First-principles data

free-standing (111) slab of monoclinic (P21/c) ZrO$_2$ with 6 cation layers, strontium doping in the outermost cation plane, 1 Sr in place of Zr plus 1 O vacancy per 49 Å², bare surfaces | PBEsol on r2SCAN+rVV10 geometries (remark: the same calculation in r2SCAN+rVV10 missed its lab check) | strontium segregation energy relative to the mid-slab position, negative values favorable -1.822 eV per Sr